First-principles data

Formula  Space group  Case  Theory  Remark  Result
tungsten vanadium silicide W2VSi6  #12  -  DFT (PBEsol)  -  N(E) within ~0.2 eV of EF 0.301 states/eV per atom
iron cobalt gallium carbide Fe3Co3Ga2C  #99  at 3 GPa  DFT (PBEsol)  -  N(E) within ~0.2 eV of EF 0.733 states/eV per atom; spin polarization near EF -63.94 %; maximum local spin moment 2.386 μB
HfVN2  P-6m2  -  rSCAN  -  N(E) within ~0.2 eV of EF 0.443 states/eV per atom; mean Fermi velocity ⟨vF⟩ 3.273 10⁵ m/s
BiSb (bismuth antimonide)  #225  -  PBE+D3(BJ)  doubtful  N(E) within ~0.2 eV of EF 0.175 states/eV per atom; mean Fermi velocity ⟨vF⟩ 6.819 10⁵ m/s
Fe-Pt-Pd compound Fe2Pt3Pd3  #99  fixed Fe2Pt3Ni3 cell  r2SCAN meta-GGA  -  N(E) within ~0.2 eV of EF 0.717 states/eV per atom; spin polarization near EF -35.34 %; maximum local spin moment 3.330 μB
CsCl-type ScRu  -  at 4 GPa  TPSS  -  N(E) within ~0.2 eV of EF 0.843 states/eV per atom; mean Fermi velocity ⟨vF⟩ 5.502 10⁵ m/s
platinum palladium nickel silicide PtPdNi2Si4  #6  -  r2SCAN meta-GGA  -  N(E) within ~0.2 eV of EF 0.240 states/eV per atom
RuNi2Pb  Fm-3m  -  DFT (PBEsol)  -  N(E) within ~0.2 eV of EF 1.382 states/eV per atom; mean Fermi velocity ⟨vF⟩ 1.601 10⁵ m/s